Zr2AlSi2 in Immm; r²SCAN; formation energy per atom -0.79 eV atom⁻¹